DFT results

BaMgAu₄Zn₂ (space group R3̄m, No. 166) was studied in r2SCAN meta-GGA, where its Fermi-level DOS including spin-orbit effects equals 0.34 per eV per atom.